{"formula": "4H-SiC", "case": "Cu dopant on a Si site, 4H polytype, charge +1, spin 1, on the hexagonal site of Si, about C1 symmetry, nucleus: Si with 4 C at 1.87 to 1.89 Å, 1.87 Å from the atom with the most spin", "xc": "HSE", "net spin within the atom's Voronoi cell [electrons]": 0.008, "integrated s spin density inside the atomic PAW sphere [electrons]": -0.002, "local p-channel spin population (PAW-sphere projection) [electrons]": -0.004, "d-orbital spin population in the atom's PAW sphere [electrons]": 0.007}
{"formula": "α-quartz SiO2", "sg": "P3221, #154", "case": "P dopant on a Si site adjacent to an O interstitial, charge 0, spin 1/2, about C2 symmetry, nucleus: Si with 4 O at 1.61 Å, 3.39 Å from the atom with the most spin", "xc": "DD-PBE0 on HSE06 geometries", "net spin within the atom's Voronoi cell [electrons]": 0.000}
{"formula": "monoclinic HfO2", "sg": "P21/c, #14", "case": "Mg dopant on a Hf site adjacent to a N dopant on an O site, charge +2, spin 1/2, on the O site with 3 Hf at a mean 2.08 Å, about C1 symmetry, nucleus: Hf with 6 O at 2.00 to 2.26 Å and 1 N at 2.61 Å, 2.61 Å from the atom with the most spin", "xc": "HSE", "net spin within the atom's Voronoi cell [electrons]": 0.021, "local p-channel spin population (PAW-sphere projection) [electrons]": 0.001, "d-orbital spin population in the atom's PAW sphere [electrons]": 0.016}
{"formula": "diamond cubic Si", "sg": "Fd-3m", "case": "B on Si's site next to interstitial Cr, charge 0, spin 5/2, about C3v symmetry, nucleus: Si with 4 Si at 2.34 to 2.36 Å, 4.81 Å from the atom with the most spin, mean of 3 alike", "xc": "PBEsol on HSE06 geometries", "net spin within the atom's Voronoi cell [electrons]": 0.029}
{"formula": "monoclinic ZrO2", "sg": "P21/c, #14", "case": "interstitial F atom adjacent to an interstitial H atom, charge -1, spin 1/2, about C1 symmetry, nucleus: Zr with 7 O at 2.05 to 2.28 Å, 5.74 Å from the atom with the most spin", "xc": "r2SCAN on HSE06 geometries", "remark": "this charge is never the stable one", "net spin within the atom's Voronoi cell [electrons]": 0.007}
{"formula": "beta-Si3N4", "case": "Al dopant on a Si site adjacent to a C dopant on a Si site, charge 0, spin 1/2, about C1 symmetry, nucleus: Si with 4 N at 1.71 to 1.75 Å, 3.32 Å from the atom with the most spin", "xc": "DD-PBE0 on HSE06 geometries", "net spin within the atom's Voronoi cell [electrons]": 0.001}